{"compound": "amorphous InGaZnO4", "system": "Ga atom (bonded to 4 O; to 5 O without the defect; 2.26 Å from the defect) at an O vacancy holding one H (charge +1; as H on metal; the missing O was bonded to 2 Ga and 2 Zn; nearest metals Zn at 1.7 Å, Ga at 1.7 Å, Ga at 2.3 Å, Zn at 2.6 Å and Zn at 3.6 Å)", "method": "DFT (r2SCAN)", "remark": "such values missed their lab check; a learned potential made the glass; the sign means little, as η is near 1", "quadrupole coupling C_Q of ⁷¹Ga [MHz]": -9.2, "field-gradient asymmetry η": 1}